Simulation summary

## Hf$_2$ZrTiS$_2$Se$_6$ (#8)
DFT (LDA) results
remark: doubtful: it includes the strain energy of another functional's geometry
mixing energy relative to HfZrSSe$_3$ and HfTiSSe$_3$ in the C2/m structure: 3.842 meV atom⁻¹